{"compound": "γ-TeO2", "space_group": "P2_12_12_1, No. 19", "system": "applied [010]–[100] shear of +6.75%", "method": "HSE06 hybrid DFT", "mean electron mass [m_e]": 0.68}
{"compound": "monoclinic PS", "space_group": "C2/c, No. 15", "system": "at a pressure of 3 GPa", "method": "r2SCAN+D3(BJ)", "lattice constant a [Å]": 9.231, "lattice constant b [Å]": 8.612, "lattice constant c [Å]": 8.259, "density [g/cm³]": 2.625, "mean distance to the nearest neighbour [Å]": 2.096, "mean distance from the P site to its 2 nearest neighbours [Å]": 2.101, "expt.": "PS (phase not stated) at ambient pressure: density = 2.22 g/cm³ (298 K)"}